DFT results

DFT-PBEsol gives GaHfSiZr3 [C2, monoclinic] a longitudinal wave velocity of the polycrystalline aggregate of 5.414 km/s, a speed of sound (shear waves, polycrystal) of 3.162 km/s and a θD from elastic constants of 390.5 K.
DFT-HSE06 gives a (010)-cut slab of AgAuCuSn (about 9 Å thick (on the ordered crystal's own axes), with In for the outermost Ag) a calculated energy band gap of 0.00 eV.
rev-vdW-DF2 gives AgBiOS [P4/nmm, tetragonal] a V/N of 17.8 Å³ per atom.
r²SCAN+rVV10 gives AsRhZr(110) surface [F-43m, cubic] (6.4 Å film) a work function Φ of 3.93 eV.
HISS gives a 2D form of lead diiodide an ionisation energy of 7.26 eV.
DFT-PBEsol predicts that YRh2Zn4 [P42/mnm] has an E_form of -0.45 eV atom⁻¹.
DFT (LDA) predicts that Al3As2GaP2 [P-1, triclinic] has a directionally averaged hole effective mass (harmonic mean) of 0.343 mₑ.
MACE-MPA-0 (machine-learned potential) predicts that Ru3Ti2Y(110) surface [P4/mmm, tetragonal] (4.4 Å film) has a surface energy γ of 1.70 J m-2.
r²SCAN+SOC predicts that GeHfMo [Pnma, orthorhombic] (remark: doubtful: it includes the strain energy of another functional's geometry) has an E_form of -0.59 eV atom⁻¹.
DFT-PBEsol predicts that wurtzite indium(III) nitride(10-10) surface (12.3 Å film) has an electron affinity χ of 4.98 eV. In experiments on InN (P63mc), the electron affinity is 5.8 eV (approximate).
HSEsol predicts that a 2D form of HfI6Na2 has a calculated widest band gap in the vicinity of the Fermi level of 3.330 eV and a calculated ε(lowest unoccupied) − ε(highest occupied) of 3.330 eV.
r²SCAN+SOC gives GaIn2La3(10-10) surface [P-3m1, trigonal] (4.7 Å film) a near-Fermi-level density of states (DOS, window half-width ≈ 0.2 eV) of 0.873 states/eV per atom.